DD-PBE0 on HSE06 geometries run on monoclinic HfO2, carbon–magnesium complex (CO–MgHf), charge 0, spin 1, on the O site with 3 Hf at a mean 2.08 Å, about C1 symmetry, nucleus: Mg with 6 O at 1.99 to 2.31 Å and 1 C at 2.36 Å, part of the defect, 2.36 Å from the atom with the most spin (remark: the ground state is unsure; the isotropic part lacks core polarization) finished: ²⁵Mg isotropic hyperfine coupling constant = 0.83 MHz, anisotropic ²⁵Mg hyperfine coupling constant b (A∥ = a + 2b) = -0.36 MHz
PBEsol ΔSCF on r²SCAN+rVV10 geometries run on amorphous SiO2 with 4.1 F per nm², Mo atom (in C8H24MoN4; bonded to 4 N, and to 2 O of the surface) of reacted Mo(NMe2)4 (inserted into a surface Si-O bond), coverage 0.69 per nm² (remark: its lab check passed, but had no case like this; one small patch, and a learned potential made the glass; the surface is metastable, as it has a lower form; its calibration, in a metal, may not carry over; other products may be lower; less sure for a transition metal in a compound) finished: EB(Mo 3d5/2) (adsorbate-free surface E_vac = 0, calibrated to one experimental line) = 233.85 eV
PBEsol on r²SCAN geometries run on Si_Ru in a-Ru80P20, mean across local environments, one per site (remark: not checked against measurements; a learned potential made the glass; sites were chosen for an easy hop of the host's atom) finished: binding energy with an adjacent ruthenium vacancy, positive when binding is favorable = 0.18 eV, Em into a neighbouring V_Ru = 0.61 eV
DFT-r2SCAN run on an extra W atom in amorphous Al3O3N, charge +4, mean over cells' lowest sites (remark: a learned potential made the glass) finished: electrons lost by W according to Bader charge analysis = 2.13 e, net magnetic moment (spin) = 1 Bohr magnetons
DFT-HSE06 run on hexagonal La2O3, cobalt substitutional on lanthanum (CoLa), spin state with total moment 5 μB for defect charge +1 and 4 μB for defect charge 0 (remark: such energies were too low in their lab check) finished: Eem for electron capture at q = +1 (vertical, if radiative) = 3.12 eV
CCSD(T)//ωB97X-D3(BJ) run on gas-phase dissociative electron attachment e⁻ + B(CH2Ph)Cl2 → BCl2⁻ + CH2Ph (remark: not checked against measurements) finished: 0 K thermochemical threshold energy = 2.55 eV
DFT-r2SCAN run on orthorhombic SrBi2Ta2O9 (Cmc2_1, orthorhombic), chromium substitutional on tantalum (CrTa) finished: number of unpaired electrons (q = +1) = 0.0, number of unpaired electrons (q = 0) = 1, number of unpaired electrons (q = -1) = 2, number of unpaired electrons (q = -2) = 3, Cr site-projected magnetic moment inside the PAW augmentation sphere, defect charge 0 = 1.10 Bohr magnetons, Cr site-projected magnetic moment inside the PAW augmentation sphere, defect charge -1 = 1.84 Bohr magnetons
r²SCAN on r²SCAN+rVV10 geometries run on amorphous SiC:H dielectric whose H atomic fraction is 42% (represented by Si40C44H60), reaction Si-C + HBr → Si-Br + H-C of one molecule with one Si-C bond, at one 1.9 Å bond chosen for a low-lying TS, where the attacked Si has 4 C neighbors and the leaving C has 4 Si, at 84°, 104° and 136° to the bond (remark: barely checked against measurements; the glass is a bond-switching model; probably about 0.2 eV too low, to judge by coupled cluster on molecules; the highest of 2 saddles; the molecule is no longer intact at the start) finished: barrier height from the molecule's lowest-energy configuration adjacent to the bond = 0.51 eV
CCSD(T) with measured sublimation enthalpies and rev-vdW-DF2's formation energy of the solid run on net reaction TiI4(g) + 2SiCl4(g) + 6H2(g) = TiSi2(s) + 8HCl(g) + 4HI(g) finished: enthalpy of reaction at 298 K = 8.04 eV
LDA on r²SCAN+rVV10 geometries run on a shorted capacitor of monoclinic (P21/c) ZrO2 (001) between O-ended IrO2(100) electrodes, 8 cation planes thick, clamped to the polar phase's lattice, twofold axis a along the polar phase's long axis, rutile IrO2 strained to fit the film, single domain (remark: the same calculation in HSE06 missed its lab check; an electrode reconstructed) finished: n-type Schottky barrier height ΦBn (mean of the two interfaces) = 1.63 eV, hole injection barrier averaged over the top and bottom electrodes = 1.96 eV
LAK on r²SCAN geometries run on germanium (space group Fd-3m) with a substitutional selenium concentration of 1.4×10²¹ atoms/cm³ (3.12 at.%), periodic charge-neutral doping, pristine r2SCAN lattice constants, SOC not included, using the L-valley conduction band edge (remark: not checked against measurements; its carriers are neither clearly free nor bound; the conduction band edge is ill-defined) finished: conduction band edge shift ΔEc on doping (lowest split level) = -0.803 eV, spectral weight of the lowest level of the split conduction band edge = 20 %, shift with doping of the next-to-lowest level of the split conduction band minimum (CBM) = -0.060 eV, Bloch spectral weight of the next-to-lowest level of the split CB edge = 74 %
HISS run on V_S + F near the interface of amorphous Al2O3 on single-layer MoS2, at a depth of 1.5 Å in single-layer MoS2 from interface 1 (remark: one site in one model; a broken-symmetry spin state; not checked against measurements) finished: E_bind of F (isolated-atom reference, positive = stable against loss of the atom), same charge -1 with and without the atom = 3.51 eV